DFT results

Q: What does PBEsol0 give for Al4P2AsSb in No. 25 (uniaxial strain ∥ [010]: +2%)?
A: The theoretical min. direct gap is 1.825 eV.

Task: estimate the DFT-r2SCAN result for Al2AsP in No. 115 (uniaxial strain ∥ [110]: -1%).
Answer: theoretical min. direct gap 1.800 eV

Task: estimate the GW (G₀W₀@PBE) result for wurtzite AlN in No. 186 (under biaxial strain of +0.75% in the (0001) plane).
Answer: theoretical min. direct gap 5.684 eV
In the lab, unstrained AlN (2H, P63mc) shows a band gap of 6.2 eV (direct).

Task: estimate the LAK result for LiBiTe2 in R3m.
Answer: theoretical min. direct gap 1.437 eV